Computed values

With r2SCAN+rVV10, we obtain for ScAg$_{2}$Ga (Fm-3m) a magnetic moment per atom of 0.0 Bohr magnetons per atom.
Calculations on Zr$_{8}$NbPb$_{3}$C$_{6}$ (P6$_{3}$/mcm) with DFT (r2SCAN) yield a magnetic moment per atom of 0.0 Bohr magnetons per atom.
With r2SCAN+rVV10, we obtain for Zr$_{3}$Se$_{5}$ (P3m1) a magnetic moment per atom of 0.0 Bohr magnetons per atom.
With DFT (r2SCAN), we obtain for La$_{2}$HfO$_{4}$ (C2/m) a magnetic moment per atom of 0.0 Bohr magnetons per atom.
Calculations on PaNiAg$_{4}$ (F-43m) with DFT (r2SCAN) (remark: the magnetic order is undecided) yield a magnetic moment per atom of 0.1 Bohr magnetons per atom.
Calculations on FeNi$_{2}$Pt$_{2}$ (P4/m) with DFT (r2SCAN) yield a magnetic moment per atom of 1.1 Bohr magnetons per atom.
With DFT (r2SCAN), we obtain for tetragonal barium molybdate(VI) a magnetic moment per atom of 0.0 Bohr magnetons per atom.
Calculations on LaMnRhO$_{4}$ (P-1) with r2SCAN+U yield a magnetic moment per atom of 0.0 Bohr magnetons per atom.
With r2SCAN+U, we obtain for Cu2GaO4 (Imma) a magnetic moment per atom of 0.0 Bohr magnetons per atom.
With DFT (r2SCAN), we obtain for Sr2LaO3 (P-6m2) a magnetic moment per atom of 0.0 Bohr magnetons per atom.
Calculations on La$_{3}$AcAl$_{4}$O$_{12}$ (I4/mmm) with hybrid DFT (HSE06) yield a magnetic moment per atom of 0.0 Bohr magnetons per atom.
Calculations on La$_{2}$MoO$_{6}$ (P-3c1) with SCAN yield a magnetic moment per atom of 0.0 Bohr magnetons per atom.